DFT results

Q: What does r2SCANh give for Ba₈Sr₈ThTi₁₅O₄₈ in Imm2, no. 44?
A: The net magnetic moment μ is 0.0 μB per atom.

Task: estimate the B3LYP result for Mg₂₆CdSe₂₇ in Fm-3m, no. 225.
Answer: net magnetic moment μ 0.0 μB per atom